- diamond cubic Si (Fd-3m), Te on Si's site next to interstitial O, charge +1, spin 1/2, about Cs symmetry, nucleus: Te with 4 Si at 2.58 to 2.68 Å, part of the defect, 2.68 Å from the atom with the most spin: DD-PBE0 on HSE06 geometries (remark: probably depends on the cell's size; the isotropic part lacks core polarization) isotropic ¹²⁵Te hyperfine coupling a -2886 MHz, axial ¹²⁵Te hyperfine coupling b (A∥ = a + 2b) 13.8 MHz
- gaseous V(OMe), name: methoxovanadium: binary-encounter-Bethe (BEB) theory on G0W0 levels//ωB97X-D3(BJ) (remark: not checked against measurements) total electron-impact ionization cross section at 8 eV 0.250 Å², total electron-impact ionization cross section at 10 eV 0.883 Å², total electron-impact ionization cross section at 12 eV 1.73 Å², total electron-impact ionization cross section at 15 eV 2.90 Å², total electron-impact ionization cross section at 20 eV 4.95 Å², total electron-impact ionization cross section at 30 eV 7.56 Å²
- otherwise clean Si$_{0.5}$Ge$_{0.5}$(001)-2×1 with its in-plane lattice constant fixed to that of Si (strain −2.0%), reaction SnH2* → SnH* + H* (decomposition of an adsorbed fragment; the group's H moves to a surface Si atom that is two bonds from its site) bridging the two atoms of one dimer (Si and Si), surface supercell of 2.36 nm²: HSE06-D3(BJ)//r2SCAN+rVV10 (remark: not checked against measurements; one random arrangement of the alloy) reaction energy -0.59 eV
- a single Mo adatom on one layer of pseudomorphic Ru on Pt(111): DFT-PBEsol (remark: the added element's arrangement is assumed) distance to the nearest Ru atom (at its lowest site) 2.32 Å, height above the clean surface's outermost atom (at its lowest site) 1.53 Å, Bader charge (at its lowest site) 0.56 e, magnitude of its Hirshfeld spin moment (at its lowest site) 0.00 μB
- silicon vacancy close to the interface between a SiO$_{2}$ overlayer and 4H-SiC(1-100), 5.5 Å inside the 4H-SiC as measured from interface 1, site with 4 bonds to C: DFT-HSE06 (remark: one site in one model; one charge is only metastable; this method missed its lab check) transition level above valence band of 4H-SiC (-3/-4) 3.37 eV, transition level below conduction band of 4H-SiC (-3/-4) -0.24 eV, transition level above valence band of amorphous SiO2 (-3/-4) 5.53 eV, transition level below conduction band of amorphous SiO2 (-3/-4) 1.94 eV
- third transition state in the aqueous cleavage of the Zn-O bond of Zn(OH)(H2O)2-OSn(OH)3 (a cluster model of an oxide of In, Ga, Zn or Sn, such as IGZO or ITO) by H2O2 (keeping its O-O bond), 3 further explicit waters, etchant at 1 mol/L, a path on which the metal first binds the new group; at this point: Zn-O breaks: B3LYP-D4/C-PCM Zn-O distance (bond to the leaving group) 2.739 Å, magnitude of the imaginary frequency 59 cm-1
- bare (10-10)-oriented GaN surface, ordered monolayer of the phosphonic acid C18H39O3P (R-PO(OH)2 → RPO3H* + H*, R = octadecyl, H* on a surface anion): r2SCAN+rVV10 on rev-vdW-DF2 geometries (remark: not checked against measurements; a small difference, which magnifies errors; at one density or more, protons moved, so the layer isn't quite the equation's product) reaction energy per added molecule (on going from 2.43 to 3.04 per nm², negative if favourable) -7.3 eV, reaction energy per added molecule (on going from 3.04 to 4.06 per nm², negative if favourable) -3.3 eV
- pristine Mo(110), band of the bend of CH bonded to two C and two Mo (the 3rd highest in wavenumber of 3 such; one mode per cell) at the reacting site after the step aniline → NHPh* + H* (aniline dissociates at a bond to H), simulation cell of 1.1 nm²: r2SCAN+rVV10 (remark: not checked against measurements; the product may have lower forms) infrared intensity (per cell, field normal to the surface) 7.4 km/mol
- amorphous In-Zn-O with In:Zn = 1:1, In atom (bonded to 6 O at 2.09 to 2.30 Å), sample 6, generated by quenching, no defect introduced: HSE06 on r2SCAN geometries (remark: such values missed their lab check, which had only other elements; a learned potential made the glass) quadrupole coupling C_Q of ¹¹⁵In -160 MHz
- amorphous In-Ga-O with In:Ga = 1:5, O atom (bonded to 3 Ga; 3.11 Å from the defect) at interstitial H (charge -1; as a hydroxyl; nearest metals Ga at 2.4 Å, Ga at 2.6 Å, Ga at 2.7 Å, Ga at 2.7 Å and Ga at 2.8 Å): LAK on r2SCAN geometries (remark: such values missed their lab check; a learned potential made the glass; metals trap two of the electrons, and in HSE06 such forms are almost never as stable as charge +1) quadrupole coupling C_Q of ¹⁷O 5.25 MHz
- 4H-silicon carbide, substitutional scandium on the silicon site neighboring substitutional phosphorus on the carbon site, 4H polytype, charge 0, on the C site with 4 Si at 1.89 Å and the Si site with 4 C at 1.88 to 1.89 Å, atom: P with 3 Si at 2.14 Å and 1 Sc at 2.43 Å, part of the defect: PBEsol ΔSCF on r2SCAN geometries (remark: such values missed their lab check, which had only other elements) core-level P 2p binding-energy shift (relative to P on Si's site at charge +1) -3.76 eV
- OH-terminated amorphous HfO$_{2}$ (6.7 OH nm⁻²), surface O atom (bonded to Hf, and to Hf of the adsorbate; 0.3 Å below the adsorbate-free surface's top heavy atom) beside the adsorbed product of the step O-H* + O-Hf(NMe2)3* → (O)2Hf(NMe2)2* + HNMe2 (earlier: Hf(NMe2)4 binds at O-H and loses NMe2 as HNMe2), surface coverage 0.84 nm⁻²: PBEsol ΔSCF on r2SCAN+rVV10 geometries (remark: its lab check passed, but had no case like this; one small patch, and a learned potential made the glass; the product may have lower forms) core-level O 1s binding energy (from the vacuum level of the adsorbate-free surface, calibrated to one measured line) 534.25 eV, core-level O 1s binding-energy shift (relative to the substrate's own line) -0.27 eV
- amorphous Ga-Zn-O with Ga:Zn = 1:2, O atom (neighbours Zn at 1.88 Å (which has 4 O), Zn at 1.89 Å (3 O), Zn at 1.91 Å (4 O); 3.21 Å from the defect) at an O vacancy (charge 0; the missing O was bonded to 1 Ga and 3 Zn; nearest metals Zn at 1.6 Å, Zn at 1.7 Å, Ga at 1.8 Å, Zn at 2.3 Å and Zn at 3.5 Å): r2SCAN with a full core hole (remark: such values missed their lab check; a learned potential made the glass) shift of the onset of the O K-edge absorption (relative to the same atom without the defect) -0.16 eV, shift of the centroid of the O K-edge absorption (relative to the same atom without the defect) 0.17 eV
- the aqueous cleavage of the Si-O bond of SiF3-OSi(OH)3 (a cluster model of SiO2) by F⁻, 1 further explicit water, etchant at 1 mol/L, associative path: DLPNO-CCSD(T)/CBS//B3LYP-D4 plus ωB97M-V/SMD solvation (remark: this method missed its lab check; with so few waters the separated reactants lie too high, so the etchant seems too reactive) Gibbs energy of the product complex relative to the separated reactants (25 °C) -68.1 kJ/mol
- amorphous In-Ga-Zn-O (In:Ga:Zn = 1:3:6), O atom (bonded to 1 Ga and 3 Zn; 2.93 Å from the defect) at interstitial H (charge -1; as H on metal; nearest metals Zn at 1.7 Å, Zn at 1.8 Å, Zn at 1.9 Å, Zn at 2.4 Å and Ga at 3.1 Å): DFT-r2SCAN (remark: such values missed their lab check; a learned potential made the glass; usually not the lowest form at this charge; includes a lasting rearrangement of the glass) quadrupole coupling C_Q of ¹⁷O 2.20 MHz, field-gradient asymmetry η 0.66
- CH$_{3}$CH$_{2}$I* dissociating to C$_{2}$H$_{5}$* + I* on Rh(111) at 2.5 Me-amd/nm², 1.57 nm² cell, Me-amd: N,N'-dimethylacetamidinate: r2SCAN+rVV10//rev-vdW-DF2 (remark: the same calculation in rev-vdW-DF2 missed its lab check on clean surfaces' barriers; the slab's lower magnetic state isn't used) activation barrier from the adsorbed reactant 0.31 eV, reverse activation barrier from the separately adsorbed products 2.03 eV
- trimolybdenum silicide (#223), boron diffusing interstitially: PBEsol + harmonic transition-state theory on rescaled r2SCAN geometries and vibrations (remark: not checked against measurements; most of the impurity would be trapped at vacancies, so a measured diffusivity would be lower) log10 of the diffusivity in m²/s (100 °C) -11.1, log10 of the diffusivity in m²/s (400 °C) -9.3, log10 of the diffusivity in m²/s (800 °C) -8.4, activation energy of diffusion (Arrhenius slope at 400 °C) 0.30 eV, log10 of the diffusion prefactor D0 in m²/s (400 °C) -7.0
- amorphous In-Ga oxide (In:Ga = 1:1), O atom (bonded to 2 In and 1 Ga; 3.48 Å from the defect) at an O vacancy (charge +2; the missing O was bonded to 3 Ga; nearest metals Ga at 2.2 Å, Ga at 2.2 Å, Ga at 2.8 Å, Ga at 2.9 Å and Ga at 3.5 Å): HSE06 on r2SCAN geometries (remark: such values missed their lab check; a learned potential made the glass) quadrupole coupling C_Q of ¹⁷O 5.40 MHz
- α-Al$_{2}$O$_{3}$(0001) (hydroxylated, bridging OH: 15.3 nm⁻²), band of the rock of CH3 bonded to Si (mixed with the antisymmetric Si-C stretch of CH3 bonded to Si; the 3rd highest in wavenumber of 3 such; 2 modes per cell) at the reacting site before the step O-SiMe3* + AlMe3 → O-AlMe2* + SiMe4 (earlier: SiMe3(NMe2) binds at O-H and loses NMe2 as HNMe2), simulation cell of 1.4 nm²: DFT-PBEsol (remark: such values missed their lab check in r2SCAN+rVV10) harmonic wavenumber (intensity-weighted mean) 637 cm-1
- germanium, substitutional indium neighboring substitutional indium, overall spin moment 0 μB when the defect charge is 0, 1 μB when it is -1: DFT-r2SCAN (remark: the pair isn't bound at some charges; such values missed their lab check) emission width at 0 K (electron capture at charge 0) 0.10 eV, emission width at 0 K (hole capture at charge -1) 0.03 eV
- SiBr$_{3}$ + GeH$_{3}$Br abstraction channel of the gas-phase SiBr$_{4}$ + GeH$_{3}$ reaction: r2SCAN-D4//ωB97X-D3(BJ) (remark: the same calculation in ωB97M-V missed its lab check on activation energies) activation enthalpy at 298 K (from separated reactants, doublet path) 19.6 kJ/mol
- elementary step SiH$_{3}$Cl(ads) → SiH$_{2}$Cl(ads) + H(ads) on CO-precovered (5.7 nm⁻²) δ-Ni$_{2}$Si(100) with Ni termination, indexed in the b < a < c setting, A = 1.05 nm²: RPBE//rev-vdW-DF2 (remark: the layer rearranges into a higher form than its reference, and a lower one may exist; the top lies below the separated reactants or products) reverse activation barrier from the separately adsorbed products -0.03 eV, energy of the transition state relative to the gas-phase reactant -0.41 eV, energy of the transition state less that on the clean surface, both relative to the gas 0.61 eV
- O interstitial near the Al$_{2}$O$_{3}$/GaN(0001) interface, 2.2 Å into the GaN from interface 1, the Ga face, (0001), of GaN against Al2O3, bonded to 4 Ga at charge +2, bonded to 3 Ga at charge -2: DFT-HSE06 (remark: one site in one model; this method missed its lab check) isotropic N-14 hyperfine coupling of the atom with the most spin (charge state -1) 27.7 MHz
- CH$_{3}$ adsorbed on Al-terminated Al$_{3}$Ti(110) precovered with 15.0 F per nm², A = 1.4 nm²: rev-vdW-DF2 (remark: the surface itself rearranges; the layer rearranges into a lower form than its reference; may include a further rebuilding of the surface) shortest bond from adsorbate C to surface Al 1.94 Å, C-H bond length within the adsorbate 1.10 Å